DFT results

Compound  Space group  System  Functional  Remark  Result
Sc₄GeTe₇  P-3m1, no. 164  iodine at the tellurium position (site 4 of 4), sublattice concentration 1/21  DFT (LDA)  doubtful: the moment doesn't fit the electron count, so bands are partly filled on this k-mesh  total spin moment per cell 0.582 μB; maximum spin magnetic moment on a single atom 0.091 μB
B1 AgCl  -  (110) slab, slab thickness = 15.4 Å  PET-OMAD-S (machine-learned potential)  -  surface energy γ 0.38 J m-2
TiZrHfSe₆  Cm, no. 8  -  DFT (LDA)  doubtful  electronic density of states near the Fermi level (within about 0.2 eV) 0.181 states/eV per atom
Li₃NaC₂O₆  C2/m, no. 12  -  DFT (r2SCAN)  doubtful: the cell and its end members may not have kept one structure  E_mix (ref. Na₂CO₃ and Li₂CO₃, both C2/m) 38.21 meV/atom
Hf2Zr2C3N  R-3m  neutral C vacancy (next to 3 Hf and 3 Zr), 32-atom cell, from the pure elements  AM05  doubtful: it includes the strain energy of another functional's geometry  formation energy 1.91 eV
CsCl-type HgLa  Pm-3m, no. 221  (110) slab, slab thickness = 11.1 Å  MACE-MPA-0 (machine-learned potential)  -  surface energy γ 0.64 J m-2
Al₄PAs₂Sb  P-42m, no. 111  -  PET-OMat-S (machine-learned potential)  -  ΔE_f -0.40 eV atom⁻¹
HfC  P6₃/mmc, no. 194  (0001) slab, slab thickness = 9.3 Å  DFT-PBEsol  -  IP 4.14 eV
Al₃GaSb₂Bi₂  C2, no. 5  -  DFT-PBE  -  mean nearest-neighbour (NN) distance of gallium for a coordination number of 4 2.743 Å; mean nearest-neighbour (NN) distance of aluminum for a coordination number of 4 2.742 Å
ZnBaF₄  Cmc2₁, no. 36  (110) slab, slab thickness = 4.0 Å  DFT (r2SCAN)  -  IP 7.16 eV
AlBN₂  -  (11-20)-oriented film, roughly 7 Å in thickness, a {110} face of the cubic parent, outermost aluminum substituted with scandium  DFT-PBEsol  -  E_vac − E_CBM 1.37 eV
Sc3InN4  Pmmm  neutral N vacancy (site 3 of 3), 32-atom cell, from the pure elements  DFT (r2SCAN)  -  formation energy 2.97 eV
Ti₂HfC₃  P-3m1, no. 164  neutral missing titanium atom, 24 atoms/cell  DFT (r2SCAN)  -  electronic density of states near the Fermi level (within about 0.4 eV) 0.268 states/eV per atom
W2CuAl5  Cmmm  Ni substituting for Cu, under +1.6% of biaxial strain in the (110) plane, 1 in 4  DFT (r2SCAN)  -  electronic density of states near the Fermi level (within about 0.4 eV) 0.232 states/eV per atom
CuSbS₂  Pmn2₁, no. 31  -  DFT-PBE  -  electronic density of states near the Fermi level (within about 0.2 eV) 0.101 states/eV per atom
Sr₄SSe₃  R-3m, no. 166  -  PET-OMat-S (machine-learned potential)  -  V/N 30.4 A^3/atom
Si3Sn2Ge  Cm  -  DFT-PBEsol  -  density ρ 4.383 g/cm³; mean NN distance 2.458 Å; cell parameter a 13.67 Å; lattice parameter b 4.128 Å; lattice parameter c 11.70 Å; cell angle beta (conventional cell) 115.2 degrees
Zr₃HfO₈  P1, no. 1  -  DFT-PBE  -  V/N 11.9 A^3/atom
WMo₃Zr₂N₆  Cm, no. 8  -  DFT (r2SCAN)  -  ΔE_f -0.85 eV atom⁻¹
Ti₃HfBe₄Si₄  P2/m, no. 10  neutral carbon at an interstitial site, 24-atom cell, chemical potentials of the pure elements  DFT-PBEsol  -  formation energy 1.55 eV
Pt2GeSi  P21/m  -  PET-OMat-S (machine-learned potential)  -  V/N 16.1 A^3/atom
MoZrP₂  P-6m2, no. 187  -  DFT-PBEsol  -  cell parameter a 3.286 Å; lattice parameter c 6.797 Å; density ρ 6.510 g/cm³; mean NN distance 2.499 Å; minimum atomic pair distance r_min 2.448 Å
MoVSTe₃  P3m1, no. 156  -  DFT (r2SCAN)  -  electronic density of states near the Fermi level (within about 0.4 eV) 0.194 states/eV per atom; spin polarization near E_F -0.61 %; maximum spin magnetic moment on a single atom 1.179 μB
rutile-type SiO₂  -  neutral fluorine at an interstitial site, 24 atoms/cell  DFT-PBE  -  total spin moment per cell 1 μB; maximum spin magnetic moment on a single atom 0.513 μB